crystal  space group  case  functional  energy of the first inflection in the oxygen K-edge XANES in the full core-hole (FCH) approximation [eV]  position of the first O K-edge XANES peak (full core hole) [eV]  X-ray absorption cross section at the first maximum of the oxygen K edge in the full-core-hole approximation [Mb]  O K-edge XANES main peak position with a full core hole [eV]
(NO)(PF6)  P1, no. 1  element: O, hole: whole  r²SCAN, with a whole hole  535.1  535.4  7.618  535.4
BaSO4  Pnma  element: O, hole: whole  r²SCAN, with a whole hole  535.1  537.0  1.999  537.0